Computed values

Crystal; Space group; System; Method; Remark; Substitution energy [eV]
Mg2Rh9Zn; P4/mmm; Ru dopant on a Rh site (Ru_Rh) (site 1 of 4), 1/36 substitution; DFT-PBEsol; -; 0.5
rock-salt indium monoarsenide; Fm-3m; Nb dopant on an In site (Nb_In), 1/16 substitution; PET-OMAD-S (machine-learned potential); -; -0.4
RuAl2; Fddd; Te dopant on a Ru site (Te_Ru), 1/8 substitution; DFT (LDA); doubtful: it includes the strain energy of another functional's geometry; 6.0
MoMnNi14; P4/mmm; Cu substituting for Ni (site 1 of 5), 1 in 28; BEEF-vdW; doubtful: it includes the strain energy of another functional's geometry; -0.1
niobium diarsenide; C2/m; Fe dopant on an As site (Fe_As) (8-fold site), 1/24 substitution; DFT-PBEsol; -; 2.8
Ga5NPAs3; Imm2; C dopant on a N site (C_N), 1/5 substitution; DFT-r2SCAN; -; 1.9
Na5NpO6; C2/m; K substituting for Na (site 3 of 3), 1 in 15; DFT-PBEsol; -; 0.6
Nb2In; I4/mmm; Cr dopant on a Nb site (Cr_Nb), 1/18 substitution; DFT-r2SCAN; -; 0.9
CuI2O6; P21; N dopant on an O site (N_O) (site 3 of 6), 1/24 substitution; DFT-r2SCAN; -; 4.2
Zr3Au2In; P4/mmm; W dopant on a Zr site (W_Zr) (next to 4 Au, 4 In and 4 Zr), 1/12 substitution; DFT-HSE06; doubtful; 2.4
Lu4B3C4; P2/m; Si dopant on a C site (Si_C) (site 2 of 2), 1/16 substitution; DFT-r2SCAN; -; 3.4
InGa3PAs3; P3m1; Se dopant on a P site (Se_P), 1/4 substitution; GAM; doubtful; -0.1
YCu2BiO2Se2; P4mm; La dopant on an Y site (La_Y), 1/4 substitution; r2SCAN+D3(BJ); -; 0.0
K2BaTa3O9; P-3m1; W dopant on a Ta site (W_Ta) (site 2 of 2), 1/6 substitution; DFT-HSE06; doubtful: it includes the strain energy of another functional's geometry; 3.3
W4Ag; I4/m; Pd dopant on an Ag site (Pd_Ag), 1/5 substitution; PET-OMAD-S (machine-learned potential); -; -1.2
Al2PAs; P1; Si substituting for As (site 4 of 4), 1 in 8; DFT-PBEsol; doubtful: it relaxed to a cell whose proportions differ from the given one's by over 8%; 2.0
CsCl-type IrAl; -; Li dopant on an Ir site (Li_Ir), 1/16 substitution; BEEF-vdW; -; 0.8
Zr5SnGe2; Fmmm; Ga dopant on a Sn site (Ga_Sn), 1/4 substitution; PET-MAD-S 1.6 (machine-learned potential); -; 0.4
SrCu2SiS4; I-42m; Bi dopant on a Si site (Bi_Si), 1/4 substitution; DFT-PBEsol; -; 3.1
Nb6MoRu; I4/mmm; Ir dopant on a Ru site (Ir_Ru), 1/4 substitution; OFR2; doubtful: it includes the strain energy of another functional's geometry; -0.6
BaCoSO; P21/m; Cl substituting for S, 1 in 8; DFT-r2SCAN; -; 0.3
Zn3Ga2Se6; R3, #146; substitutional B impurity at the Zn site, 1 of 9 replaced; WC; doubtful: it includes the strain energy of another functional's geometry; 2.5
MgAl2TiO6; R3; P dopant on an O site (P_O) (site 1 of 2), 1/24 substitution; MACE-MPA-0+D3(BJ) (machine-learned potential); -; 8.7
MgLa2Zn4In3; C222; Ge dopant on an In site (Ge_In) (4-fold site), 1/9 substitution; DFT (LDA); doubtful: it includes the strain energy of another functional's geometry; 0.0
hexagonal chromium disilicide; -; S dopant on a Si site (S_Si), 1/18 substitution; DFT-HSE06; doubtful: it includes the strain energy of another functional's geometry; 3.4
FeGe2; I4/mcm; As substituting for Ge, 1 in 16; DFT (LDA); doubtful: it includes the strain energy of another functional's geometry; 0.1
MgPd3Au3; P63/m; Ag dopant on a Pd site (Ag_Pd), 1/12 substitution; rMS-RPBEl; doubtful: it includes the strain energy of another functional's geometry; 0.3
D022 Pd3In; -; Pb dopant on a Pd site (Pb_Pd) (site 2 of 2), 1/24 substitution; DFT-HSE06; doubtful: it includes the strain energy of another functional's geometry; 1.0
VRu2Ga; Fm-3m; Fe dopant on a Ru site (Fe_Ru), 1/16 substitution; PET-OMat-S (machine-learned potential); -; 0.5
Y2AgZn3Ga4; P-4m2; Cd substituting for Zn (4-fold site), 1 in 12; PET-OMAD-S (machine-learned potential); -; 0.2
Mg2CdZnO4; Pm; Ga dopant on a Cd site (Ga_Cd) (site 1 of 2), 1/4 substitution; DFT-PBEsol; -; -1.5
Hf3TiO8; Pm; La dopant on a Hf site (La_Hf) (site 3 of 3), 1/12 substitution; WC; doubtful: it includes the strain energy of another functional's geometry; 4.0